Calculated properties

KBa₄Bi₃O (I4/mcm), neutral Ba vacancy (site 2 of 2), 36-atom cell
functional: PBEsol
remark: doubtful: it relaxed to a cell whose proportions differ from the given one's by over 8%
total spin magnetic moment of the cell: 1.468 Bohr magnetons
largest local spin magnetic moment μ_spin: 0.130 Bohr magnetons

UN₂(111) surface (Fm-3m), 12.1 Å film
functional: rSCAN
remark: doubtful: it includes the strain energy of another functional's geometry
E_surf: 1.11 J m⁻²

Ga4B2N4AsP (Cm)
functional: HSE06
Voigt–Reuss–Hill shear modulus: 114.2 GPa
VRH Young's modulus: 281.9 GPa
mixing energy relative to Ga₂BN₂P and Ga₂BN₂As in the Imm2 structure: 1.700 meV per atom
Voigt-Reuss-Hill Poisson ratio ν_VRH: 0.234
Vickers hardness HV from an empirical formula: 17.25 GPa
polycrystalline P-wave velocity: 7.796 km s⁻¹

AcBr₂I (Cmcm)
functional: r2SCAN
average volume per atom: 34.9 Å³ per atom

MnAu₈Cu₂ (C2/m)
functional: PBEsol
enthalpy of formation: -0.03 eV/atom

Pt7Ag (Fm-3m), neutral Pt-on-Ag antisite, 32-atom cell, Ag-rich
functional: SevenNet-0 (machine-learned potential)
defect formation energy: 0.06 eV

Zn₂SnAs₃ (Cc), neutral Sn vacancy, 36-atom cell, from the pure elements
functional: PET-MAD-S 1.6 (machine-learned potential)
defect formation energy: 0.81 eV

Cu₂TlInS₄ (I-4), Cd incorporated on the In sublattice, 1 in 4
functional: LDA
computed energy gap between occupied and unoccupied states: 0.000 eV